Computed values

Ru(0001) (clean surface), Cl atom (bonded to Si, and to Ru of the surface; one of 2 alike) of intact adsorbed SiMe2Cl2, surface coverage 0.99 nm⁻² by RPBE ΔSCF on r2SCAN+rVV10 geometries (remark: its lab check passed, but had no case like this; at best metastable, as a reacted form is lower) -> Cl 2p3/2 core-level binding energy (CLBE, Fermi-level reference, aligned to one measured peak) 200.29 eV
clean InAs(110) surface, etch step ClF3(g) → ClF2 (on 1 As and 1 In) + F (on 1 In) (ClF3 breaking its Cl-F bond), simulation cell of 1.57 nm² by r2SCAN+rVV10 -> ZPE(product) − ZPE(separated reactants) -0.02 eV